Calculated properties

formula  space group  system  theory  E_f [eV]
zinc-blende gallium phosphide  F-43m, cubic  neutral V_Ga, 32-atom cell, Ga-rich  DFT (LDA)  4.4
WS2 (tungsten disulfide)  P63/mmc, hexagonal  neutral V_W, 24-atom cell, W-rich  MACE-MPA-0+D3(BJ) (machine-learned potential)  4.8